DFT-LDA gives In2PAs (P4/mmm) a density of electronic states g(E) within roughly 0.4 eV on either side of the Fermi level of 0.550 states/eV per atom.
r²SCAN-L gives Co6HfZrTiSi6 (Fmm2, No. 42) a density of electronic states g(E) within roughly 0.4 eV on either side of the Fermi level of 0.570 states/eV per atom.